m-hafnium dioxide, (Sn_Hf–Ti_Hf) defect complex, charge -1, spin 1/2, about C1 symmetry, nucleus: Ti with 7 O at 2.02 to 2.28 Å, part of the defect and with the most spin by r²SCAN on HSE06 geometries → net unpaired spin inside the atomic Voronoi polyhedron 0.877 electrons
4H-carborundum, (P_C–Sc_Si) defect complex, 4H polytype, charge +1, spin 1/2, on the quasi-cubic site of C and the quasi-cubic site of Si, about Cs symmetry, nucleus: P with 3 Si at 2.14 to 2.16 Å and 1 Sc at 2.43 Å, part of the defect, 3.32 Å from the atom with the most spin by r²SCAN on HSE06 geometries → net unpaired spin inside the atomic Voronoi polyhedron 0.006 electrons